LiSi6As3 in C2/m
functional: r2SCAN
formation energy: -0.11 eV per atom

F$_{7}$GeHgRb in Cmcm
functional: r2SCAN, of the electrons alone, at long wavelengths
refractive index: 1.454
birefringence: 0.098

Fr2NaYF6 in Fm-3m
functional: HSE06 with spin-orbit coupling
calculated band gap: 8.00 eV

BaN$_{3}$Nd$_{3}$O in P4/mmm
functional: r2SCAN
density: 7.16 g/cm³
energy above competing phases: 84 meV/atom

CN$_{2}$O$_{2}$Sm$_{2}$ in P$\bar{3}$m1
functional: HSE06
remark: 4f levels left out
calculated least direct gap: 5.11 eV

shandite Rh$_{3}$S$_{2}$Sn$_{2}$ in R$\bar{3}$m
functional: r2SCAN
remark: the magnetic order is undecided
net magnetic moment: 0.08 μB per atom

HfSSe in P$\bar{3}$m1, temperature: 300
functional: Boltzmann equation in PET-MAD, on a structure that the potential relaxed and DFT didn't
share of the lattice thermal conductivity that is tunnelling between modes at 300 K by the Boltzmann equation in a learned potential: 1 %
share of the heat-carrying phonons' scattering that is by four-phonon collisions at 300 K by the Boltzmann equation in a learned potential: 9 %
free path beyond which half of the heat is carried at 300 K by the Boltzmann equation in a learned potential: 62.2 nm

BCLi$_{2}$ in R$\bar{3}$m
functional: r2SCAN+rVV10
formation energy: -0.32 eV per atom

CsIr2As2 in I4/mmm
functional: PBEsol
resistivity at 300 K of a square wire 8 nm wide: 44.7 μΩ cm

AlBRe$_{2}$ in Cmcm
functional: r2SCAN
calculated band gap: 0.00 eV

Y2O2(CN2) in P-3m1
functional: r2SCAN+D4
volume: 13.8 Å³ per atom

LiBi(IO3)4 in Cc
functional: r2SCAN+rVV10
formation energy: -0.71 eV per atom

F$_{6}$Li$_{3}$Mo in R3
functional: a learned potential, at 300 K with vibrations, on a structure that the potential relaxed and DFT didn't
volume at 300 K with vibrations by a learned potential: 10.68 Å³ per atom

NaPbPd in P2$_{1}$/m
functional: PBEsol
volume: 24.9 Å³ per atom

B2 BeCu
functional: r2SCAN
density: 6.30 g/cm³
states at Fermi level: 0.233 per eV per atom

BaTiSe$_{3}$ (barium titanium selenide) in P6$_{3}$/mmc
functional: rev-vdW-DF2
density: 5.53 g/cm³
states at Fermi level: 0.322 per eV per atom